DFT results

hybrid DFT (HSE06) predicts that F on O's site next to F on O's site in theta-Al2O3 (space group C2/m) (charge -1, spin 1/2, on the O site with 3 Al at a mean 1.83 Å and the O site with 3 Al at a mean 1.79 Å, about C1 symmetry) has a net spin on all the Al atoms of 0.69 electrons, a net spin on all the F atoms of 0.04 electrons and a net spin on all the O atoms of 0.27 electrons.
PBEsol on HSE06 geometries predicts that the H–Li complex (H_i–Li_Al) in AlN (charge +1, spin 1, about Cs symmetry) (remark: the ground state is unsure) has a net spin on all the Al atoms of 0.04 electrons, a net spin on all the H atoms of 0.01 electrons, a net spin on all the Li atoms of 0.07 electrons and a net spin on all the N atoms of 1.89 electrons.